Simulation summary

LuSnO (P4/nmm, tetragonal) / DFT (r2SCAN) / net magnetization 0.00 μ_B/atom
PrPdPb (P-62m, hexagonal) / DFT (r2SCAN) (remark: 4f moments left out) / net magnetization 0.00 μ_B/atom